Calculated properties

1. Al3SbAs2 [I-4m2, No. 119]: DFT-PBEsol computed E_g^dir 1.117 eV
2. KLaZr2O6 [Fm-3m]: MACE-MPA-0 (machine-learned potential) isotropic aggregate V_P 7.277 km/s, polycrystalline transverse sound velocity 4.024 km/s, θ_D from the mean sound velocity 547.0 K
3. Bi2GaInSe6 [P-6m2, No. 187]: DFT-PBE average volume per atom 29.7 A^3/atom
4. ordered Si0.5Sn0.5 [Cm, No. 8]: DFT-HSE06 computed E_g^dir 0.514 eV
5. BaCaHf2O6 [Fm-3m]: DFT-PBEsol B_0 177 GPa
6. berlinite (AlPO4) [P3121], at 5 GPa: DFT-PBEsol computed E_g^dir 6.001 eV
7. Al4PAs2Sb [Pm, No. 6], -0.75% equibiaxial strain in (010): DFT-PBEsol average volume per atom 23.5 A^3/atom
8. ordered Hf0.5Ti0.5O2 [Pmn21, No. 31], [001]–[010] shear strain: +3.38%: DFT-HSE06 computed band gap E_g 5.03 eV [measured: Hf0.5Ti0.5O2 (orthorhombic, Pbcn): optical gap = 3.42 eV (film, annealed, indirect allowed transition, XPS Hf:Ti 0.38:0.62, optical absorption)]
9. Zn2Sn2P3As [C2], +2% biaxial strain in the (010) plane: PET-MAD-S 1.6 (machine-learned potential) average volume per atom 23.8 A^3/atom
10. LiH [Fm-3m]: GW (G0W0@PBE) computed E_g^dir 4.824 eV
11. Co3Pt2 [C2/m]: DFT (LDA) computed band gap E_g 0.00 eV
12. Co2NiPtCu4 [P4mm]: DFT (LDA) magnetic moment per atom 0.48 μB/atom
13. SnGeSb4Te8, free-standing 2D crystal: DFT-r2SCAN (remark: doubtful: the k-points may have missed a band edge, or a crossing of bands) computed E_g^dir 0.794 eV
14. hexagonal-diamond germanium, +2.4% strain along [11-20], no Poisson relaxation: DFT-HSE06 (remark: doubtful: the step to a band edge, which was taken from another method's bands, may not hold here) computed band gap E_g 0.00 eV
15. MnCu2V2O8 [P-1]: PBE+U unit-cell edge length a 5.342 angstrom, cell length b 6.251 angstrom, c 6.480 angstrom
16. SnZr2SiO8 [Cmm2]: SevenNet-0+D3(BJ) (machine-learned potential) G_Hill 93.82 GPa, Young's modulus (Voigt–Reuss–Hill average) 245.4 GPa, isotropic Poisson ratio (VRH) 0.308, isotropic aggregate V_P 7.849 km/s, polycrystalline transverse sound velocity 4.135 km/s, θ_D from the mean sound velocity 609.3 K
17. Ni3N [P6322]: DFT-PBE ΔE_f 0.06 eV/atom
18. ordered Hg0.8Mg0.2Te [Imm2, No. 44]: MACE-MPA-0+D3(BJ) (machine-learned potential) (remark: without LO-TO splitting) highest optical phonon frequency at Γ 237 cm^-1
19. Sb4O3S3 [C2, No. 5]: HSE06@PBE computed band gap E_g 2.34 eV
20. InGaAl2S6 [R3, No. 146]: SCAN (remark: doubtful: it includes the strain energy of another functional's geometry) ΔE_f -0.93 eV/atom
21. CuAu-ordered Ga0.5Al0.5N: DFT-PBEsol (remark: without LO-TO splitting) highest optical phonon frequency at Γ 687 cm^-1
22. VNbO4 [Imm2, No. 44]: LAK largest on-site spin moment 1.723 μB
23. TiTlAlAs2 [P-4m2]: rSCAN (remark: doubtful: it includes the strain energy of another functional's geometry) ΔE_f -0.30 eV/atom
24. fluorite-type strontium difluoride, +0.8% equibiaxial strain in (110): DFT-PBEsol (remark: doubtful) orientationally averaged effective hole mass (harmonic average) 2.117 m_0
25. wurtzite cadmium(II) selenide [P63mc, No. 186]: LDA (VWN) (remark: doubtful: the gap is so narrow that the bands may be inverted) conduction-band effective mass 0.03 m_0 [measured: electron mass = 0.13 m_e (at Γ)]
26. HfC [P63/mmc], started as NiAs type: DFT-r2SCAN near-Fermi-level density of states (DOS, window half-width ≈ 0.2 eV) 0.201 states/eV per atom, ⟨v_F⟩ 5.015 10⁵ m/s, G_Hill 145.3 GPa, Young's modulus (Voigt–Reuss–Hill average) 358.7 GPa, total energy with respect to the NaCl-type structure 547.2 meV per atom, isotropic Poisson ratio (VRH) 0.234 [measured: HfC (Fm-3m): Young's modulus = 410 GPa (ceramic); HfC (rock salt, Fm-3m): shear modulus = 179 GPa, Poisson's ratio = 0.17]
27. zinc metatitanate [Pm-3m, No. 221]: DFT-r2SCAN calculated density 4.847 g/cc, average nearest-neighbor distance 2.062 angstrom, unit-cell edge length a 3.809 angstrom, mean Zn-site bond distance (CN = 12) 2.693 angstrom [measured: ZnTiO3 (R-3): density = 5.12 g/cm³ (298 K)]
28. In2CO [P-6m2, No. 187]: DFT-PBE average volume per atom 15.8 A^3/atom
29. HfZrTiN3 [P3m1, No. 156]: DFT-PBEsol unit-cell edge length a 3.136 angstrom, c 7.639 angstrom, calculated density 9.177 g/cc, average nearest-neighbor distance 2.191 angstrom, minimum first-shell distance around Hf 2.213 angstrom, maximum first-shell bond length around hafnium 2.219 angstrom
30. scandium orthoaluminate [Cm, No. 8]: DFT-PBEsol lowest optical-branch frequency at the BZ center (negative for an imaginary mode) 143.2 cm^-1
31. CuCo2S4 [Fd-3m]: WC near-Fermi-level density of states (DOS, window half-width ≈ 0.4 eV) 0.487 states/eV per atom
32. Na2Mn4Zn2O7 [P42/mnm, No. 136]: DFT-r2SCAN largest on-site spin moment 4.340 μB